Calculated properties

orthorhombic NbTcO$_{4}$ (130) [Pbcn] | r2SCAN | r2SCAN E$_{ads}$(H$_{2}$, molecular): -0.54 eV
quartz-type boron arsenate | r2SCAN | magnetization M: 0.0 μB/atom
orthorhombic TaNbSi [Pnma] | r2SCAN | formation energy from the elements: -0.6 eV atom⁻¹
Dy2SiO5 [C2/c] | r2SCAN | formation energy from the elements: -3.6 eV atom⁻¹
marcasite-type osmium ditelluride | rev-vdW-DF2 | formation energy from the elements: 0.0 eV atom⁻¹
orthorhombic IrOsSbTeSeS [Pca2$_{1}$] | HSE06 | calculated energy band gap: 1.1 eV
orthorhombic LiPaO$_{3}$ (010) [Cmcm] | r²SCAN+rVV10 | surface formation energy: 0.6 J/m²
trigonal Fe$_{2}$Pd$_{7}$ (0001) [P-31m], slab: large | RPBE | E$_{ad}$ of O using RPBE: 1.94 eV